HSE06 (partly with r²SCAN force constants) + T-matrix and Boltzmann transport predicts that interstitial C in zinc-blende GeSi (F-43m) (ordered model, charge +1, 1 unpaired electron, no free-carrier scattering) (remark: the same calculation in r2SCAN missed its lab check on dopants that give free carriers; leaves out scattering by the defect's spin or reorientation; from a small supercell, whose images affect the defect strongly; the real, disordered material conducts heat much less well) has a threshold defect concentration (lowering the lattice thermal conductivity at 300 K by 10%) of 1.9e+18 cm⁻³ and a threshold defect concentration (lowering the lattice thermal conductivity at 300 K by 50%) of 4e+19 cm⁻³. PBEsol (partly with r²SCAN force constants) + T-matrix and Boltzmann transport gives Sn on Te's site in ZnTe (F-43m) (charge -2, no free-carrier scattering) (remark: the same calculation in r2SCAN missed its lab check on dopants that give free carriers; the defect's scattering is probably a little low; the change in the bonds probably reaches beyond the atoms calculated) a threshold defect concentration (lowering the lattice thermal conductivity at 300 K by 10%) of 2e+19 cm⁻³ and a threshold defect concentration (lowering the lattice thermal conductivity at 300 K by 50%) of 2.8e+20 cm⁻³. HSE06 (partly with r²SCAN force constants) + T-matrix and Boltzmann transport gives substitutional iron on the tin site (Fe_Sn) in tetragonal rutile tin dioxide (charge state -1, 5 unpaired electrons, free-carrier scattering neglected, directionally averaged) (remark: the same calculation in r2SCAN missed its lab check on dopants that give free carriers; the defect's scattering is probably a little low; leaves out scattering by the defect's spin or reorientation) a threshold defect concentration (lowering the lattice thermal conductivity at 300 K by 10%) of 1.3e+20 cm⁻³. PBEsol (partly with r²SCAN force constants) + T-matrix and Boltzmann transport gives interstitial Cu in MgO (Fm-3m) (charge +2, 1 unpaired electron, no free-carrier scattering) (remark: the same calculation in r2SCAN missed its lab check on dopants that give free carriers; the defect's scattering is probably a little low; leaves out scattering by the defect's spin or reorientation; may not be converged in the phonon mesh; rough, as an atom is too loosely held to be harmonic; sensitive to a small gap between the defect's levels) a threshold defect concentration (lowering the lattice thermal conductivity at 300 K by 10%) of 9.8e+18 cm⁻³ and a threshold defect concentration (lowering the lattice thermal conductivity at 300 K by 50%) of 1.3e+20 cm⁻³.